Calculated properties

Task: estimate the PBE result for LaTaO4 in C2/c.
Answer: magnetic moment 0.00 μ_B/atom

Q: What does r²SCAN+U give for KDy$_2$NiO$_5$ in P2$_1$/c (remark: 4f moments left out; the magnetic order is undecided)?
A: The magnetic moment is 0.00 μ_B/atom.

Q: What does r²SCAN+rVV10 give for Li3AlS3 in P21?
A: The magnetic moment is 0.00 μ_B/atom.

Q: What does r²SCAN give for FeNiSi2 in R3 (remark: the magnetic order is undecided)?
A: The magnetic moment is 0.00 μ_B/atom.